We ran DFT (PBE) on a neutral Ti vacancy (site 3 of 3) in Ti3IrSi4 in Pmc21 (32-atom cell, from the pure elements) and found that its formation enthalpy is 2.03 eV.
We ran revPBE on the point defect La_Ba (13-fold site) in tetragonal barium silicide (Ba₅Si₃) in P4/ncc, No. 130 (substituted fraction x = 1/20) and found that its DOS within ~0.4 eV of EF is 0.614 states/eV per atom.
When the (112̄0) surface plane of WC-type NbN in P6̄m2, No. 187 (8.9-Å-thick slab) is calculated with DFT (r2SCAN), the DOS within ~0.2 eV of EF is 0.540 states/eV per atom.
We ran HSE06@PBE on a nanosheet of monoclinic Sn₂BiSb₃Te₈ in Cm, No. 8 (number of layers: 1) and found that its theoretical smallest valence-to-conduction band gap at the same k-point is 1.063 eV.
We ran PBEsol+D3 on LiCuS in P42/mmc and found that its cell volume per atom is 13.5 Å³ per atom.
We ran DFT (PBEsol) on CdMg2ZnO4 in Amm2 and found that its volumetric mass density is 4.472 g cm⁻³, its average nearest-neighbor distance is 1.986 Å, its length of lattice vector a is 3.330 Å, its length of lattice vector b is 7.887 Å, its unit cell dimension c is 8.211 Å and its mean bond length at the Zn site for 4-fold coordination is 2.010 Å.
We ran PET-OMat-S (machine-learned potential) on orthorhombic In₂Ga₂SbP₃ in Cmm2, No. 35 and found that its cell volume per atom is 25.8 Å³ per atom.
We ran DFT-LDA on tetragonal titanium nickel silicide (TiNiSi₂) in P4/mmm, No. 123 and found that its DOS within ~0.4 eV of EF is 0.529 states/eV per atom.